At the PBE+D3 level, C15 HfZn2 [Fd-3m] shows an E$_{form}$ of -0.24 eV per atom.
At the vdW-DF3-opt2 level, defect stannite HgIn$_{2}$Te$_{4}$ shows an E$_{form}$ of -0.24 eV per atom.
At the r2SCAN+D3 level, tetragonal Re$_{2}$Al intermetallic [I4/mmm] shows an E$_{form}$ of -0.32 eV per atom.
According to BEEF-vdW, with its ensemble's spread, orthorhombic CdSb (cadmium antimonide) [Pbca] has an E$_{form}$ of -0.05 eV per atom. In experiments on it, the formation enthalpy is -14.39 kJ/mol.
At the BLYP level, BaCuB2O5 [C2] shows an E$_{form}$ of -2.34 eV per atom.
According to r2SCANh, orthorhombic Cs$_{2}$Sb (cesium antimonide) [Pnma] has an E$_{form}$ of -0.60 eV per atom.
At the r2SCAN0 level, Heusler Pd2ZrAl [Fm-3m] shows an E$_{form}$ of -0.97 eV per atom.
According to PBEsol, tetragonal RuIn$_{3}$ intermetallic [P4$_{2}$/mnm] has an E$_{form}$ of -0.15 eV per atom.